Compound; Space group; Theory; Density of states at the Fermi energy [per eV per atom]
Cu5PdS4; Pmmn, No. 59; DFT (r2SCAN); 0.48
Ni2As; P4/nmm, No. 129; DFT (r2SCAN); 0.90
Pd6CuSb; P4/mmm; DFT (r2SCAN); 0.66
Cs3Cu2MnBr8; P-3m1, No. 164; r²SCAN+U+rVV10; 0.39
Ca2PdGa3; Cm; DFT (r2SCAN); 0.32
YTa2Si2; I4/mmm, No. 139; DFT (r2SCAN); 0.31
YAl2; P63/mmc, No. 194; DFT (r2SCAN); 0.49
V2Ru; Cmcm, No. 63; DFT (r2SCAN); 0.57